1. orthorhombic yttrium scandium antimonide (Y3ScSb2) (Immm, orthorhombic): r²SCAN+rVV10 formation energy -0.98 eV per atom
2. cubic bismuth iron oxide (Bi2Fe2O7) (Fd-3m, cubic): r²SCAN+U mean Bader basin volume (Bi) 16.4 Å³, mean Bader basin volume (Fe) 7.2 Å³, mean Bader basin volume (O) 12.5 Å³
3. triclinic C8H9NOS (P-1, triclinic): r²SCAN+rVV10 shear modulus 6.4 GPa, Young's modulus 16.4 GPa, Poisson ratio 0.27, density 1.45 g/cm³, hydrostatic bulk modulus 11.3 GPa, universal anisotropy index 1.9
4. monoclinic InZn2TeO6 (C2/c, monoclinic): r²SCAN mean Bader basin volume (Zn) 10.9 Å³, mean Bader basin volume (In) 11.8 Å³, mean Bader basin volume (Te) 11.4 Å³, mean Bader basin volume (O) 13.6 Å³